Simulation summary

compound, space group, case, functional, result
tetragonal RuTi2Zn, "P4/mmm, no. 123", -, DFT (PBEsol), DOS near EF (about ±0.4 eV) 0.567 states/eV per atom
Ru4Ir4Ni, I4/mmm, "(001) surface, 7.5 Å film", MACE-MPA-0 (machine-learned potential), surface energy per unit area 2.75 J/m^2
monoclinic Ag2Pd3Sn, "C2/m, no. 12", "Cd substitutional on Pd (next to 6 Ag, 4 Pd and 2 Sn), on 1 of 18 sublattice sites", HSE06 hybrid DFT, DOS near EF (about ±0.4 eV) 0.251 states/eV per atom
cubic Cr2TaW(1 1 0) slab, "Fm-3m, no. 225", film thickness 8.6 Å, MGGAC, work function Φ 4.90 eV
tetragonal GaRh2V, "I4/mmm, no. 139", -, PBEsol+DMFT, maximum long-time d-shell magnetic moment in the paramagnetic phase 0.571 μB; maximum equal-time d-shell moment 1.874 μB
hexagonal In2RuY6, "P-62m, no. 189", "neutral In-on-Ru antisite, 54 atoms per supercell, pure elements as reference", DFT (PBEsol), formation energy E_f 0.24 eV
Ga3NAsSb, Imm2, -, SevenNet-0 (machine-learned potential), θD^el 203.2 K
PtTe2, P-3m1, -, MVS, DOS near EF (about ±0.4 eV) 0.305 states/eV per atom